Computed values

crystal; system; theory; remark; result
interstitial O near the interface of SiO2 with the ±c faces of 4H-SiC; 0.6 Å into the amorphous SiO2 from interface 2, the C face, (000-1), of 4H-SiC against SiO2, bonded to 2 Si at charge 0, bonded to 2 Si at charge -2, Fermi level at the VBM of 4H-SiC, against O2 molecules; DFT-r2SCAN; "one site in one model; includes a wider rearrangement of the stack; its rebonding leaves an atom further out short of a bond; the defect moves or rebonds away from this site; not converged with the cell's size; not checked against measurements"; formation energy of the -2 charge state 2.30 eV
amorphous Al2O3/amorphous InGa3Zn2O8 heterostructure; "O vacancy (charge 0; 0.2 Å into the amorphous InGa3Zn2O8 from the interface; nearest its centre are Ga at 1.4 Å, Zn at 1.9 Å and O at 2.0 Å) in a stack"; PBEsol on HSE06 geometries; "atoms' shifts narrowly missed their lab check; one small model of the interface"; "defect-induced ΔEB(O 1s) (initial state, one atom 2.7 Å from the defect center, highest of 3 distinct values there) 0.47 eV; change in Al 2p binding energy on introducing the defect (initial-state model, single atom, lower in value of 2 kinds of site 2.9 Å from the defect centre) -0.14 eV; initial-state Al 2p BE shift due to the defect for the atom with the higher of 2 distinct values 2.9 Å from its center 0.13 eV; initial-state O 1s binding energy shift due to the defect, for a single atom 2.9 Å from the defect centre 0.11 eV; initial-state O 1s binding energy shift due to the defect, for a single atom 3.0 Å from the defect centre 0.14 eV; initial-state O 1s binding energy shift due to the defect, for a single atom 3.2 Å from the defect centre -0.48 eV"
the reaction Ru(CH2CHCHCH2)(PhEt)* → Ru(cyclo[C(CHCH3)CHCHCHCHCH])(CH2CHCHCH2)* + H* on Ru(0001) precovered with 7.5 H per nm²; 1.59 nm² cell, PhEt: ethylbenzene; optB88-vdW//rev-vdW-DF2; "the same calculation in rev-vdW-DF2 missed its lab check on clean surfaces' barriers; a bond is so stretched that an adsorbate may be little more than its pieces"; energy barrier for the surface reaction from the adsorbed initial state 0.55 eV
Rh(111) (clean); band of the Rh-O stretch of O bonded to C and Rh (one mode per cell) at the reacting site after the step CoCp(CO)2 → Co(C5H5)(CO)* + CO*, slab model with a cell area of 1.0 nm²; DFT-PBEsol; "not checked against measurements; the product may have lower forms"; IR intensity per cell from the dynamic dipole normal to the surface 0.2 km/mol